Calculated properties

a-Si₃N₄ slab terminated by NH₂ (4.3 nm⁻²) and NH (4.3 nm⁻²), reaction [C4H10O3Si]H* + HfCl4 → [C4H10O3Si]HfCl3* + HCl at a full inhibitor layer of butyltrihydroxysilane (bound by Si(nBu)(OH)3 + NH2* → SiC4H11O3* + NH3; 3.4 per nm²), surface cell area 1.16 nm², p = 10 Pa; transition-state theory on HSE06-D3(BJ)//r2SCAN+rVV10 (remark: not checked against measurements; from a constrained structure, not a true saddle; its edge-sharing tetrahedra may be unusually reactive; one patch of a glass that a learned potential made; the slab has a lower form; the top may be a constrained point on the way into the layer; with estimated vibrations); log10 of the net rate per site in s⁻¹, ignoring competing reactions (150 °C) 4.1; log10 of the net rate per site in s⁻¹, ignoring competing reactions (250 °C) 3.5; log10 of the net rate per site in s⁻¹, ignoring competing reactions (350 °C) 2.8
amorphous Al₂O₃ surface with an OH density of 7.2 nm⁻², reaction O-H* + MoCl5 → O-MoCl4* + HCl at a full inhibitor layer of HCOOH (bound by HCOOH + OH* → CHO2* + H2O; 4.5 per nm²), surface cell area 1.11 nm², p = 10 Pa; transition-state theory on r2SCAN+rVV10 (remark: not checked against measurements; an unconfirmed saddle; one patch of a glass that a learned potential made; other bonds change too; the slab has a lower form; with estimated vibrations); log10 of the net rate per site in s⁻¹, ignoring competing reactions (250 °C) -9.2; log10 of the net rate per site in s⁻¹, ignoring competing reactions (400 °C) -7.5; log10 of the net rate per site in s⁻¹, ignoring competing reactions (550 °C) -6.3
amorphous SiO₂ surface with an OH density of 4.1 nm⁻², reaction C5H15N2Si* + H* → CH4 + C4H12N2Si* at a full inhibitor layer of tris(dimethylamino)(methyl)silane (bound by SiMe(NMe2)3 + H* → SiC5H15N2* + C2H7N; 1.4 per nm²), 1.45 nm² supercell; transition-state theory on r2SCAN+rVV10 (remark: this method missed its lab check on layers' densities and losses; one patch of a glass that a learned potential made; the saddle may be that of another motion; the slab has a lower form); log10 of the net rate per site in s⁻¹, ignoring competing reactions (150 °C) -18.8; log10 of the net rate per site in s⁻¹, ignoring competing reactions (250 °C) -12.5; log10 of the net rate per site in s⁻¹, ignoring competing reactions (350 °C) -8.3; log10 of the net rate per site in s⁻¹, ignoring competing reactions (450 °C) -5.2
bare ruthenium(0001), reaction Ru(EtCp)(dmpd) → C14H19Ru* + H* (by C-H scission; Ru(EtCp)(dmpd) = (2,4-dimethylpentadienyl)(ethylcyclopentadienyl)ruthenium) at a full inhibitor layer of aniline (bound by aniline → C6H6N* + ½ H2; 1.9 per nm²), surface cell area 1.57 nm², p = 10 Pa; transition-state theory on r2SCAN+rVV10 (remark: not checked against measurements; assumes that the H is carried off; with estimated vibrations); log10 of the net rate per site in s⁻¹, ignoring competing reactions (150 °C) 4.2; log10 of the net rate per site in s⁻¹, ignoring competing reactions (250 °C) 4.1; log10 of the net rate per site in s⁻¹, ignoring competing reactions (350 °C) 4.1
bare W(110), reaction MoOF4 → MoF4* + O* at a full inhibitor layer of butanethiol (bound by BuSH → C4H9* + S* + ½ H2; 2.7 per nm²), 1.48 nm² cell, gas at 10 Pa; transition-state theory on optB88-vdW//r2SCAN+rVV10 (remark: not checked against measurements; an unconfirmed saddle; the inhibitors move aside, over an unknown barrier; the product can fall back, so it assumes a further step that takes 1 s; with estimated vibrations); log10 of the net rate per site in s⁻¹, ignoring competing reactions (250 °C) -2.9; log10 of the net rate per site in s⁻¹, ignoring competing reactions (400 °C) -2.1; log10 of the net rate per site in s⁻¹, ignoring competing reactions (550 °C) -1.6
amorphous HfO₂ surface with an OH density of 6.7 nm⁻², reaction O-H* + Hf(MeCp)2Me2 → O-Hf(MeCp)Me2* + MeCpH (Hf(MeCp)2Me2 = dimethylbis(methylcyclopentadienyl)hafnium) at a full inhibitor layer of bis(dimethylamino)dimethylsilane (bound by SiMe2(NMe2)2 + H* → SiC4H12N* + C2H7N; 1.7 per nm²), less one molecule per cell,, surface cell area 1.19 nm², p = 10 Pa; transition-state theory on HSE06-D3(BJ)//r2SCAN+rVV10 (remark: not checked against measurements; a surface atom is drawn up, over an unknown barrier; an unconfirmed saddle; one patch of a glass that a learned potential made; with estimated vibrations); log10 of the net rate per site in s⁻¹, ignoring competing reactions (150 °C) -17.8; log10 of the net rate per site in s⁻¹, ignoring competing reactions (250 °C) -12.4; log10 of the net rate per site in s⁻¹, ignoring competing reactions (350 °C) -10.5
bare copper(111), reaction [C4H9S]* + AlCl3 → Cl* + [C4H9S]AlCl2* at a full inhibitor layer of butanethiol (bound by BuSH → C4H9S* + ½ H2; 6.1 per nm²), less one molecule per cell,, surface cell area 1.48 nm², p = 10 Pa; transition-state theory on optB88-vdW//r2SCAN+rVV10 (remark: not checked against measurements; from a constrained structure, not a true saddle; the product can fall back, so it assumes a further step that takes 1 s; the top may be a constrained point on the way into the layer; with estimated vibrations); log10 of the net rate per site in s⁻¹, ignoring competing reactions (150 °C) -0.3; log10 of the net rate per site in s⁻¹, ignoring competing reactions (250 °C) -2.6; log10 of the net rate per site in s⁻¹, ignoring competing reactions (350 °C) -4.1